First-principles data

Formula & Symmetry & Case & Theory & Remark & Energy of formation [eV per atom] \\
\hline
Pd4AuIn & C2/m & - & DFT (PBEsol) & - & -0.3 \\
ScAu2Ga7 & I4/mmm & - & DFT (PBEsol) & - & -0.3 \\
Ac2SeTeH2 & P-3m1, No. 164 & - & SevenNet-l3i5 (machine-learned potential) & - & -1.4 \\
In2SbTe3 & P-3m1, No. 164 & - & r2SCAN+rVV10 & - & -0.3 \\
V3Ta2Al & P4/mmm, No. 123 & - & optB88-vdW & doubtful: it includes the strain energy of another functional's geometry & -0.1 \\
BaCdCu2P2 & P-3m1, No. 164 & - & OFR2 & - & -0.5 \\
LaAu4Ga3 & P4/mmm & - & r2SCAN+rVV10 & doubtful: it includes the strain energy of another functional's geometry & -0.5 \\
VS2 & R-3m, No. 166 & - & rev-vdW-DF2 & - & -1.0 \\
Ge3Sn2SeTe4 & Imm2 & - & r2SCAN meta-GGA & - & -0.1 \\
Cu2B2SSe3 & P1, No. 1 & - & r2SCAN meta-GGA & - & -0.2 \\
YNbCN & P-6m2 & - & r2SCAN meta-GGA & - & -1.1 \\
NaLi3H4Se4 & P2, No. 3 & - & DFT (PBEsol) & - & -0.6 \\
BeCd4Se3Te2 & Imm2, No. 44 & - & r2SCAN meta-GGA & - & -0.6 \\
V2Ti4C3N3 & P3m1 & - & HSE06 hybrid DFT & - & -0.8 \\
Pb3SnCd2Te6 & P3m1, No. 156 & - & OFR2 & doubtful: it includes the strain energy of another functional's geometry & -0.4 \\
CaSn2Zn3O6 & P4mm, No. 99 & - & r2SCAN+D3(BJ) & - & -1.6 \\
TaVCN & R-3m, No. 166 & - & r2SCAN meta-GGA & - & -0.9 \\
KAu3S2 & R-3m, No. 166 & - & r2SCAN+rVV10 & doubtful: it includes the strain energy of another functional's geometry & -0.3 \\
Zn3SeTe2 & C222 & - & DFT-LDA & - & -0.3 \\
NbSn & R-3m & - & optPBE-vdW & - & 0.2 \\
In2TaNbO8 & P2 & - & DFT (PBEsol) & - & -2.4 \\
MgSn2CdTe4 & P2/m & - & HSE06 hybrid DFT & - & -0.5 \\
As3SeS2Cl3 & P1, No. 1 & P1 order with 40% unlike pairs & DFT-LDA & doubtful: it includes the strain energy of another functional's geometry & -0.5 \\
Ba3NiO4 & R-3c, No. 167 & - & DFT (PBEsol) & - & -2.2 \\